First-principles data

Q: What does DFT (r2SCAN) give for BaNbSbO6 (P-31c, No. 163)?
A: The average volume per atom is 16 Å^3/atom.

Q: What does DFT (r2SCAN) give for Cu2SiSe3 (Cc)?
A: The maximum polar LO phonon wavenumber is 445 cm-1.

Q: What does r2SCAN+U give for Sr2Mn3(HPO4)2(PO4)2 (P21/c) (remark: without LO-TO splitting)?
A: The top zone-centre optical mode is 2591 cm-1.

Task: estimate the DFT (r2SCAN) result for Cu2GeO3 (Cc).
Answer: average electronic dielectric constant 5.85

Task: estimate the DFT (r2SCAN) result for KNaSmNbO5 (P4/nmm) (remark: 4f levels left out).
Answer: computed bandgap 3.9 eV

Q: What does PBEsol+U give for NiTa2O6 (P42/mnm, No. 136)?
A: The frequency of the most intense IR-active phonon is 278 cm-1, the band strength A of the most intense IR absorption is 3938 km/mol, the total IR intensity is 13639 km/mol and the maximum polar LO phonon wavenumber is 860 cm-1.

Q: What does DFT (r2SCAN) give for Mg3N2 (R-3c, No. 167)?
A: The formation energy is -0.9 eV atom⁻¹.
Experimentally, Mg3N2 (Ia-3) has a formation enthalpy of -461.2 kJ/mol, or -0.956 eV/atom (298 K).

Task: estimate the DFT (r2SCAN) result for Y2MgZrO6 (P21/c, No. 14) (600 K).
Answer: κ_lat (a axis) 2.0 W/m·K, lattice thermal conductivity along the b axis 2.0 W/m·K and LTC along the c-axis 1.9 W/m·K